{"compound": "LiP", "space_group": "P3₂21, no. 154", "method": "r2SCAN, of the electrons alone", "birefringence": 0.924, "refractive index": 3.530}
{"compound": "YbAgAs", "space_group": "P6̄2m, no. 189", "method": "DFT (r2SCAN)", "volume [Å³ per atom]": 21}
{"compound": "ZrSCl", "space_group": "Pmmn", "method": "r2SCAN+rVV10", "density [g/cm³]": 3.93, "energy above competing phases [meV/atom]": 6, "cohesive energy [eV/atom]": 5.43, "states at Fermi level [per eV per atom]": 0.36}
{"compound": "CaPtGe", "space_group": "P6₃/mmc, no. 194", "method": "DFT (PBEsol)", "formation energy [eV per atom]": -0.9}